We ran r2SCAN on an O atom (bonded to 1 Ga and 2 Zn at 1.79 to 1.95 Å) in a-InGaZnO₄ cooled at a rate of 270 × 10¹² K/s (defect-free, quenched sample 7) (remark: such values missed their lab check; a learned potential made the glass) and found that its quadrupole coupling C_Q of ¹⁷O is 5.19 MHz and its field-gradient asymmetry η is 0.63.